Computed values

Compound & Case & Method & Remark & Initial-state contribution to the Zn 1s binding energy shift from the average over Zn atoms in the defect-free film [eV] & Zn 1s binding energy shift in the initial-state approximation, relative to the same atom without the defect [eV] \\
\hline
indium zinc oxide (amorphous, 1 In per 2 Zn) & Zn atom (bonded to 4 O; 3.34 Å from the defect) at interstitial H (charge -1; as H on metal; nearest metals Zn at 1.7 Å, Zn at 2.0 Å, In at 2.0 Å, In at 2.8 Å and Zn at 3.3 Å) & DFT-r2SCAN & not checked against measurements; a learned potential made the glass; it may ionize in a larger cell; usually not the lowest form at this charge; without the cell's charged background, about 0.2 eV higher per unit of positive charge; with the core hole its sign may differ & 0.12 & -0.25 \\